Q: What does PBEsol+D3(BJ) give for trigonal AlBN$_2$ in P3m1, no. 156 (at 16 gigapascals)?
A: The reciprocal of the direction-averaged inverse hole effective mass is 0.871 m_0.

Q: What does GLLB-SC give for CdPbO2 in P4mm (at 3 GPa)?
A: The reciprocal of the direction-averaged inverse hole effective mass is 0.533 m_0.

Task: estimate the PBE result for hexagonal InAlO$_3$ in P6$_3$/mmc, no. 194.
Answer: reciprocal of the direction-averaged inverse hole effective mass 1.481 m_0

Q: What does revPBE give for Li2TaNbO6 in P4/m (remark: doubtful)?
A: The reciprocal of the direction-averaged inverse hole effective mass is 1.959 m_0.

Task: estimate the r2SCAN+D3(BJ) result for monoclinic ordered CdTe$_{0.5}$Se$_{0.5}$ in Cm, no. 8 (under uniaxial strain of +1.5% in the [010] direction).
Answer: reciprocal of the direction-averaged inverse hole effective mass 0.245 m_0

Q: What does RPBE give for MgBa2TeO6 in Fm-3m (remark: doubtful)?
A: The reciprocal of the direction-averaged inverse hole effective mass is 1.222 m_0.

Q: What does WC give for 2H-aluminum nitride?
A: The reciprocal of the direction-averaged inverse hole effective mass is 0.648 m_0.

Q: What does r²SCAN give for Al3BN4 in Cmc21?
A: The reciprocal of the direction-averaged inverse hole effective mass is 0.681 m_0.

Task: estimate the PBEsol result for orthorhombic ordered Sn$_{0.5}$Si$_{0.5}$O$_2$ in C222$_1$, no. 20 (+1% (001) biaxial strain) (remark: doubtful).
Answer: reciprocal of the direction-averaged inverse hole effective mass 3.831 m_0

Q: What does PBE+D3(BJ) give for orthorhombic MgCd$_2$SnO$_4$ in Amm2, no. 38 (+2% uniaxial deformation along [010], cell otherwise fixed)?
A: The reciprocal of the direction-averaged inverse hole effective mass is 0.766 m_0, the strain energy is 0.301 meV/atom and the longitudinal stress in uniaxial tension (+) or compression (−) is 1.624 GPa.

Q: What does PBEsol give for ilmenite-type magnesium metasilicate (at 2.5 gigapascals) (remark: doubtful)?
A: The reciprocal of the direction-averaged inverse hole effective mass is 2.179 m_0.

Q: What does r²SCAN give for orthorhombic Zn$_5$S$_3$SeTe in Imm2, no. 44 (-1% (001) biaxial strain) (remark: doubtful)?
A: The reciprocal of the direction-averaged inverse hole effective mass is 0.474 m_0.